Computed values

With harmonic transition-state theory on RPBE//rev-vdW-DF2, we obtain for H transfer from adsorbed SiH3N(C(CH3)(NCH(CH3)2))(CH(CH3)2) to the Co/Si-terminated CoSi2(110) surface (forming SiH2N(C(CH3)(NCH(CH3)2))(CH(CH3)2)* and H*) (remark: a lower, chelated state may have been missed; it probably has a faster way to split; the reactant is unbound in this method, so this means little) a 200 °C forward rate constant, log10(k/s⁻¹) of 13.0, a 300 °C forward rate constant, log10(k/s⁻¹) of 13.1 and a 400 °C forward rate constant, log10(k/s⁻¹) of 13.1. With r2SCAN+rVV10//rev-vdW-DF2, we obtain for the reaction ScCp2* → Sc(Cp)* + (Cp)* on Sc/Si-terminated ScSi(010) (axes c < a < b) (remark: this method puts whole depositions too far uphill) a reaction energy with each species adsorbed separately of 0.82 eV. With HSE06 ΔSCF on r2SCAN+rVV10 geometries, we obtain for a C atom (in C4H12NSi; bonded to 3 H and C; one of 2 alike) of the adsorbed product of the step O-H* + SiH2(NEt2)2 → O-SiH2(NEt2)* + HNEt2 on hydroxylated m-HfO2(-111) with 2.3 terminal OH, 2.3 bridging OH and 2.3 H2O per nm² (coverage = 0.76/nm2) (remark: not checked against measurements; the product may have lower forms) a core-level C 1s binding-energy shift relative to C bonded to 3 H and C in gaseous SiH2(NEt2)2 of -0.41 eV. With r2SCAN, we obtain for a C dangling bond (backed by three Si, a C adatom on the hollow site) near the interface of SiO2 on the polar faces of 4H-SiC (model 3) (0.5 Å into the amorphous SiO2 from interface 1, the Si face, (0001), of 4H-SiC against SiO2, total charge 0, reaction: C• + H2 → C-H + H) (remark: one path at one site in one model; the reactants have a lower arrangement; the products have a lower arrangement; the same calculation in HSE06 missed its lab check) a ΔE = E_final − E_initial of -0.29 eV. With r2SCAN, we obtain for a Sb–Al defect pair (Sb_Sn–Al_Sn) in rutile tin(IV) oxide (space group No. 136) (most stable configuration of each charge state) (remark: not checked against measurements) a lowest principal value of the force dipole tensor at defect charge q = 0 (positive when it dilates the crystal) of -18.5 eV, a middle principal value of the elastic dipole tensor Pij at q = 0 (positive = expands the crystal) of -14.3 eV and a largest principal value of the elastic dipole tensor in charge state 0 (positive for lattice expansion) of -10.9 eV. With PBEsol, we obtain for the band of the O-H stretch of OH bonded to Hf (the 2nd highest in wavenumber of 3 such; one mode per cell) at the reacting site after the step O-Hf(NEtMe)(OH)2* + H2O → O-Hf(OH)3* + HNEtMe (earlier: Hf(NEtMe)4 binds at O-H and loses NEtMe as HNEtMe, then H2O replaces the grafted group's NEtMe with OH, releasing HNEtMe (twice)) on α-cristobalite SiO2(101) with a single-silanol density of 4.9 nm⁻² (1.6 nm² surface cell) (remark: not checked against measurements; the product may have lower forms) an IR intensity per cell from the dynamic dipole normal to the surface of 1.3 km/mol. Calculations on rock salt-type AlN:Mg,W (12.5% Mg, 4.17% W, relative to all cations) (relaxed lattice parameters and positions (zero stress), one Al40Mg6W2N48 SQS, no configurational averaging) with r2SCAN+rVV10 yield an Al effective coordination number of 5.9, a mean bond distance of Al to its bonded neighbours of 2.027 Å, a Mg effective coordination number of 5.9, a mean bond distance of Mg to its bonded neighbours of 2.115 Å, a W effective coordination number of 5.7 and a mean bond distance of W to its bonded neighbours of 2.000 Å. Calculations on the reaction In-O + HF → In-F + H-O of one molecule with one In-O bond in amorphous InGaZnO4 network (single representative site, r(In–O) = 2.13 Å, 6 O on the attacked In, 1 Ga + 2 In on the leaving O, angles to the bond 98°/136°) with PBE0-D3(BJ) on r2SCAN+rVV10 geometries (remark: a learned potential made the glass; the molecule falls apart with no barrier; the attacked bond doesn't fully break) yield a calculated supercell band gap at Γ in the product state of 3.33 eV.